BaSr2MgSi2O8 (P-3m1) by r2SCAN meta-GGA -> lowest Γ-point phonon frequency excluding acoustic modes (imaginary reported as negative) 72.43 cm^-1
hcp Sr by DFT-LDA -> lowest Γ-point phonon frequency excluding acoustic modes (imaginary reported as negative) 42.95 cm^-1
WO3 (P-42_1m), +1.5% [110] uniaxial strain by MACE-MPA-0 (machine-learned potential) (remark: doubtful) -> lowest Γ-point phonon frequency excluding acoustic modes (imaginary reported as negative) 13.53 cm^-1
cubic KTaO3, (001) biaxial strain, ε = -1% by DFT (PBEsol) (remark: doubtful) -> lowest Γ-point phonon frequency excluding acoustic modes (imaginary reported as negative) -91.09 cm^-1
InBi (P4/nmm), -1.2% [001] uniaxial strain by PET-OMat-S (machine-learned potential) -> lowest Γ-point phonon frequency excluding acoustic modes (imaginary reported as negative) 29.18 cm^-1
β-TaNO (P21/c), -3.6% uniaxial strain along [001] by r2SCAN meta-GGA -> lowest Γ-point phonon frequency excluding acoustic modes (imaginary reported as negative) 124.9 cm^-1
Zr2As3PS12 (Pm), +2.25% shear, axes [001] and [010] by r²SCAN+D3(BJ) -> lowest Γ-point phonon frequency excluding acoustic modes (imaginary reported as negative) 51.14 cm^-1, average ε∞ 6.276, direction-averaged n(0) 2.505
chalcopyrite ZnSnP2 (I-42d) by DFT (PBE) -> lowest Γ-point phonon frequency excluding acoustic modes (imaginary reported as negative) 65.37 cm^-1
HfMo2 (Fd-3m) by DFT-LDA -> lowest Γ-point phonon frequency excluding acoustic modes (imaginary reported as negative) 141.5 cm^-1
Ba2TiSnO6 (Fm-3m) by DFT (PBEsol) -> lowest Γ-point phonon frequency excluding acoustic modes (imaginary reported as negative) 123.8 cm^-1
ordered W0.5Mo0.5Te2, 2D form by DFT (PBEsol) -> lowest Γ-point phonon frequency excluding acoustic modes (imaginary reported as negative) 73.90 cm^-1
NaLuS2 (R-3m) by PET-OMat-S (machine-learned potential) -> lowest Γ-point phonon frequency excluding acoustic modes (imaginary reported as negative) 113.5 cm^-1